Calculated properties

Within DD-RSH-CAM, an indium dopant on a molybdenum site in 2H-molybdenum ditelluride (remark: this charge state isn't settled) is found to have a nearest-neighbor In-Te distance (charge state -2) of 2.86 Å and an off-center distance of the In dopant, charge state -2 of 0.12 Å.
Within r2SCAN+rVV10, In on Ge's site in α-GeTe in R3m is found to have a nearest-neighbor In-Te distance (charge state -1) of 3.04 Å and an off-center distance of the In dopant, charge state -1 of 0.13 Å.